We ran revTPSS on monoclinic AlNbO4 in C2/m and found that its theoretical band gap is 3.7 eV.
When Rb2AgZrOF5 in I4mm is calculated with PBEsol, the theoretical band gap is 2.7 eV.